NiTiTeO6 (P42nm) by the spin-polarised Bethe-Salpeter equation (on G0W0's levels from HSE06) → lowest d–d excitation energy from the Bethe–Salpeter equation 0.86 eV
La2W2O9 (P-1) by r²SCAN → net magnetization 0.0 μB per atom
cubic ordered InAs$_{0.875}$P$_{0.125}$ (F$\bar{4}$3m), point defect Ge$_\text{i}$ by r2SCAN+rVV10 → binding energy for single-Ge insertion -3.75 eV, relaxation volume of one Ge interstitial 29.6 Å3, M$_{tot}$(host cell + one Ge atom) − M$_{tot}$(host cell) 0.00 μB
NaInO2 (R-3m) by HSE → average volume per atom 12 A^3/atom
tetragonal LaPd$_{2}$O$_{4}$(211) slab (I4$_{1}$/a) by r²SCAN (remark: on (211), with the saddle 0.53 eV below the gas) → r2SCAN activation energy for H$_{2}$ dissociation from the gas phase 0 eV
monoclinic InP$_{3}$O$_{9}$ (Cc) by HSE → calculated E$_{g}$ (direct) 6.64 eV, crystallographic density D$_{x}$ 3.30 g/cm3, E$_{hull}$ (compound itself excluded from the hull) -77 meV/atom [observed: density = 3.41 g/cm³ (monoclinic, experimental density)]
BaSi (Cmcm), no spin by r²SCAN → crystallographic density D$_{x}$ 4.35 g/cm3, cohesive energy (E$_{coh}$) 3.88 eV/atom, D(E$_{F}$) 0.239 per eV per atom [observed: BaSi (Cmcm): density = 4.433 g/cm³ (X-ray)]
triclinic CuV(PO$_{4}$)$_{2}$(001) slab (P$\bar{1}$) by r2SCAN+U+rVV10 → surface energy γ 0.8 J m-2